Computed values

We ran LAK with a full core hole on r2SCAN geometries on an O atom (neighbours Ga at 1.86 Å (which has 4 O), Ga at 1.92 Å (5 O), In at 2.09 Å (5 O)) in non-crystalline In–Ga–Zn oxide with [In]:[Ga]:[Zn] = 1:4:1 (defect-free, quenched sample 2, 1 eV broadening, energy scale calibrated to ZnO's measured peak) (remark: not checked against measurements; a learned potential made the glass) and found that its peak cross-section of the O K-edge absorption (1st of 2 peaks) is 0.77 Mb and its peak cross-section of the O K-edge absorption (2nd of 2 peaks) is 1.07 Mb.
When an O atom (bonded to 2 In and 2 Ga; 3.25 Å from the defect) at interstitial H (charge -1; as a hydroxyl; nearest metals In at 2.5 Å, In at 2.5 Å, In at 2.5 Å, Ga at 2.9 Å and Ga at 3.1 Å) in amorphous oxide of In and Ga in the atomic ratio 1:2 is calculated with LAK on r2SCAN geometries (remark: such values missed their lab check; a learned potential made the glass; metals trap two of the electrons, and in HSE06 such forms are almost never as stable as charge +1; includes a lasting rearrangement of the glass), the quadrupole coupling C_Q of ¹⁷O is 2.81 MHz.
We ran HSE06-D3(BJ)//r2SCAN+rVV10 on the ligand transfer F* + Hhfac → hfac* + HF, which hands hfac to the added Zn atom (originally bonded to 5 F) on ZnF₂(110) with a single ZnF₂ unit added (1.65 nm² cell) (remark: not checked against measurements) and found that its energy of the most strongly bound state found (relative to the separated reactants) is -1.80 eV and its reaction energy (from the most strongly bound state found to the separated products) is 0.97 eV.
When the band of the symmetric C-H stretch of CH3 bonded to C (2 modes per cell) at the reacting site after the step O-AlMe(OiPr)* + H2O → O-Al(OH)(OiPr)* + CH4 (earlier: AlMe2(OiPr) monomer binds at O-H and loses Me as CH4) on amorphous InGaZnO4 with 6.9 OH per nm² (1.2 nm² cell) is calculated with PBEsol (remark: not checked against measurements; one small patch, and a learned potential made the glass; the product may have lower forms), the infrared intensity (per cell, field normal to the surface) is 5.2 km/mol.
When HCOOH adsorbed on Rh(111) precovered with 1.9 (EtCp) per nm² (1.57 nm² cell) is calculated with r2SCAN+rVV10//rev-vdW-DF2 (remark: the same calculation in rev-vdW-DF2 missed its lab check on clean surfaces; the slab's lower magnetic state isn't used), the adsorption energy (negative if bound) is -0.83 eV.
When one impact of a neutral 25 eV O atom on clean Cu(111) (incident along the normal, on a line that passes 0.71 Å from Cu at the top and 1.90 Å from Cu at the top, slab at 0 K, depths below the host's highest atom, negative above it) is calculated with r2SCAN molecular dynamics (remark: one trajectory, not a mean), the depth of the projectile (at 0.5 fs) is -2.81 Å, the depth of the projectile (at 4.1 fs) is -2.18 Å, the depth of the projectile (at 7.6 fs) is -1.55 Å, the depth of the projectile (at 11.3 fs) is -0.93 Å, the depth of the projectile (at 12.6 fs) is -0.77 Å and the depth of the projectile (at 16.1 fs) is -0.58 Å.
When a defect pair of a Si-for-In substitution and a P antisite on the In site in zinc-blende InP (charge +2, spin 1/2, about Cs symmetry, nucleus: P with 1 Si at 2.29 Å and 3 In at 2.62 Å, 3.78 Å from the atom with the most spin) is calculated with PBEsol on HSE06 geometries, the net spin on the atom (in its Voronoi cell) is 0.033 electrons.
We ran B3LYP-D4/C-PCM with 12 explicit outer waters on [MoO₂(C₇H₄O₃)(OH)(H₂O)]− in water (octahedral, singlet, ligand bound by 1 carboxyl O and 1 phenolic O; ligand, in any protonation state: salicylate) and found that its number of hydrogen bonds accepted from the outer waters is 5.
We ran r2SCAN+rVV10 on a shorted MIM capacitor with a wurtzite Al₀.₈₆B₀.₁₄N(0001) dielectric and Mo(111) electrodes (8 cation planes thick, ordered alloy with zigzag chains of the rarer cation, bcc Mo strained to fit the film, abrupt single-domain model, at the interface that the polarization points toward) (remark: not checked against measurements; the film reconstructed here) and found that its areal density of contacts from the film's N to the electrode's Mo is 3.6 per nm², its shortest length of contacts from the film's N to the electrode's Mo is 2.34 Å, its mean length of contacts from the film's N to the electrode's Mo is 2.39 Å, its areal density of contacts from the film's B to the electrode's Mo is 1.8 per nm², its shortest length of contacts from the film's B to the electrode's Mo is 2.44 Å and its mean length of contacts from the film's B to the electrode's Mo is 2.44 Å.
We ran LAK on r2SCAN geometries on an In atom (bonded to 6 O at 2.08 to 2.30 Å) in non-crystalline In–Ga–Zn oxide with [In]:[Ga]:[Zn] = 2:3:1 (defect-free, quenched sample 5) (remark: such values missed their lab check, which had only other elements; a learned potential made the glass; the sign means little, as η is near 1) and found that its quadrupole coupling C_Q of ¹¹⁵In is -255 MHz.
We ran r2SCAN on interstitial O in amorphous Ga-Zn oxide (Ga:Zn = 2:1) (at a site where it rests at charge 0 as a peroxide ion, with O bonded to Ga at 1.96 Å, Zn at 2.02 Å, and O bonded to Zn at 1.98 Å, Ga at 1.98 Å) (remark: a learned potential made the glass; not checked against measurements, and a related check on crystals missed; a single hole may be bound too weakly; one site in one model; includes a lasting rearrangement of the glass) and found that its transition level below conduction band (0/-1) is 1.28 eV, its transition level below conduction band (-1/-2) is 1.60 eV, its transition level above valence band (0/-1) is 0.61 eV and its transition level above valence band (-1/-2) is 0.29 eV.
When gaseous Mg(EtCp)(NH2)⁺ (doublet, cation of: amido(ethylcyclopentadienyl)magnesium) is calculated with ωB97X-D3(BJ), the shortest Mg-C distance (center to ligand) is 2.229 Å, the longest Mg-C distance (center to ligand) is 2.243 Å, the Mg-N distance is 2.090 Å and the EtCp-Mg-N angle is 179 degrees.
We ran PBEsol on r2SCAN geometries on Sc diffusing by the vacancy mechanism in TiN (space group Fm3̄m, cubic) (on Ti's site, paired with a vacancy of Ti) (remark: the same calculation in r2SCAN missed its lab check) and found that its activation energy of diffusion at a fixed vacancy concentration is 3.95 eV.
We ran HSE06 on a Pt-for-Ti substitution in antiferrodistortive SrTiO₃ (charge +1, spin 1/2, about C1 symmetry) (remark: some of the distortion may be the host's own) and found that its net spin on all the O atoms is 0.56 electrons, its net spin on all the Pt atoms is 0.45 electrons, its net spin on all the Sr atoms is 0.00 electrons and its net spin on all the Ti atoms is -0.02 electrons.
We ran r2SCAN on an O atom (bonded to 4 In; 3.68 Å from the defect) at interstitial H (charge +1; as a hydroxyl; nearest metals In at 2.4 Å, In at 2.6 Å, In at 2.7 Å, In at 2.9 Å and In at 3.0 Å) in amorphous form of In₂O₃ (remark: such values missed their lab check; a learned potential made the glass) and found that its quadrupole coupling C_Q of ¹⁷O is -3.40 MHz and its field-gradient asymmetry η is 0.77.
When an O atom (bonded to 1 In, 1 Ga and 1 Zn; 3.35 Å from the defect) at an O vacancy holding two H (charge +2; as one H on metal and a hydroxyl; the missing O was bonded to 3 In and 1 Zn; nearest metals In at 2.2 Å, In at 2.4 Å, Zn at 2.5 Å, In at 3.1 Å and In at 3.2 Å) in non-crystalline In–Ga–Zn oxide with [In]:[Ga]:[Zn] = 1:3:6 is calculated with r2SCAN (remark: not checked against measurements; a learned potential made the glass; without the cell's charged background, about 0.2 eV higher per unit of positive charge; with the core hole its sign may differ), the initial-state O 1s binding-energy shift (relative to its element's mean in the defect-free film) is 0.18 eV and the initial-state O 1s binding-energy shift (relative to the same atom without the defect) is -0.06 eV.
When an O vacancy near the interface of SiO₂ on polar Al₀.₂₅Ga₀.₇₅N surfaces (1.4 Å into the amorphous SiO2 from interface 1, the metal face, (0001), of Al0.25Ga0.75N against SiO2, at a site bonded to 1 Ga + 2 Si) is calculated with TASK (remark: one site in one model; shallow levels aren't counted; includes a wider rearrangement of the stack; the carrier is trapped on other atoms nearby), the stable charge with the Fermi level at the VBM of Al0.25Ga0.75N is 2 e and the stable charge with the Fermi level at the CBM of Al0.25Ga0.75N is -2 e.
We ran DD-RSH-CAM on an Ir-for-Si substitution in zinc-blende GeSi (remark: unreliable, as a larger cell changes the relaxation energy greatly) and found that its relaxation energy (electron capture at charge +1) is 0.17 eV and its mean phonon energy (electron capture at charge +1) is 29 meV.
When the short-circuited TaN(111)/Pca2_1-Hf₀.₅Zr₀.₅O₂(001)/TaN(111) heterostructure with each electrode terminated by its Ta plane (10 cation planes thick, ordered alloy, rock-salt TaN strained to fit the film, abrupt single-domain model, polarization counted from cubic fluorite, at the interface that the polarization points toward) is calculated with r2SCAN+rVV10 (remark: not checked against measurements; an electrode reconstructed), the areal density of contacts from the film's Hf to the electrode's Ta is 15.1 per nm², the shortest length of contacts from the film's Hf to the electrode's Ta is 2.92 Å and the mean length of contacts from the film's Hf to the electrode's Ta is 3.36 Å.
When the reaction Ir(EtCp)(CO)2* → Ir(CO)2* + (EtCp)* on Ir(111) precovered with 5.6 NH per nm² (1.61 nm² cell) is calculated with harmonic transition-state theory on RPBE//rev-vdW-DF2 (remark: the layer has a lower arrangement that the search missed; the barrier may be too high, as the path starts above the reactants' lowest state; the layer rearranges into a higher form than its reference, and a lower one may exist; the search may have missed a lower arrangement of the layer; no saddle, and the path may rise further; may be too fast, as any rise to the separated fragments isn't counted), the log10 of the reaction probability per collision from the gas (300 °C, if the layer doesn't block it) is -12.6.
We ran PBE0-D3(BJ)//ωB97X-D3(BJ) on the gas-phase ion-pair formation e⁻ + SiI(NMe2)2 → SiI(NMe2)⁻ + NMe2⁺ (rearranged) + e⁻ (remark: not checked against measurements) and found that its thermochemical threshold energy at 0 K is 7.17 eV.
We ran PBEsol on (Ba, Nb)-codoped t-ZrO₂ (P42/nmc) with dopants on 6.25% and 12.5% of cation sites, respectively (stress-free, one quasi-random Zr26Nb4Ba2O64 cell) (remark: not checked against measurements; the tetragonal cell is distorted, and is tetragonal only on average; the cell is held, and may deform if free) and found that its mean optical permittivity is 5.55.
We ran r2SCAN on HSE06 geometries on a defect pair of an O-for-N substitution and a Li-for-Al substitution in wurtzite AlN (charge 0, spin 1/2, about Cs symmetry, nucleus: N with 3 Al at 1.82 to 1.85 Å and 1 Li at 1.92 Å, 3.31 Å from the atom with the most spin, mean of 2 alike) (remark: the sign means little, as η is near 1) and found that its quadrupole coupling eQVzz/h of ¹⁴N is -0.48 MHz.
We ran PBE0-D3(BJ) on r2SCAN+rVV10 geometries on the reaction Nb-O + CH3OH → Nb-OCH3 + H-O of one molecule with one Nb-O bond in amorphous Nb₂O₅ network (at one 2.05 Å bond picked for a low transition state, with the attacked Nb bonded to 6 O, and the leaving O to 2 Nb at an angle of 135° to the bond) (remark: barely checked against measurements; a learned potential made the glass; probably about 0.2 eV too low, to judge by coupled cluster on molecules; the search is unsure in glasses with a metal; the attacked bond doesn't fully break) and found that its transition-state energy (relative to the free gas and the empty glass) is 0.22 eV and its activation barrier (from the molecule's lowest state beside the bond) is 1.03 eV.